{"formula": "Cd5ZnO6", "sg": "C2/m", "case": "(010) surface, 9.8 Å film", "xc": "PBEsol", "work function [eV]": 4.76}
{"formula": "RbNa2Au3Sb2", "sg": "R-3m", "xc": "HSE12", "V/N [Å³ per atom]": 27.7}
{"formula": "Hf3ZrS7Se", "sg": "Pm", "case": "niobium incorporated on the hafnium sublattice (site 2 of 3), 1 in every 6 substituted", "xc": "r2SCANh", "remark": "doubtful", "calculated max. energy gap near E_F [eV]": 0.334, "net spin magnetic moment per cell [μ_B]": 1, "maximum local spin moment [μ_B]": 0.644}
{"formula": "FePt4Pd", "case": "(101) surface slab, thickness ~11 Å, Ni replacing the outermost Pt atoms", "xc": "r2SCAN", "DOS within ~0.2 eV of E_F [states/eV per atom]": 0.825, "spin polarization near the Fermi level [%]": -38.74, "maximum local spin moment [μ_B]": 3.411}
{"formula": "NbW2MoS8", "sg": "Imm2", "xc": "r2SCAN+D3(BJ)", "DOS within ~0.4 eV of E_F [states/eV per atom]": 0.272}
{"formula": "SrGaF5", "sg": "C2/c", "case": "S substituting for F (site 3 of 3), 1 in 20", "xc": "DD-RSH-CAM", "remark": "doubtful", "calculated max. energy gap near E_F [eV]": 5.983}
{"formula": "Mg2HgSe2Te", "sg": "Cmc21", "xc": "LDA", "direction-averaged hole mass m_h (harmonic mean) [mₑ]": 0.325}
{"formula": "Zr4VIrGa2", "sg": "I4/mmm", "xc": "HSE06", "remark": "doubtful: it includes the strain energy of another functional's geometry", "enthalpy of formation [eV/atom]": -0.54}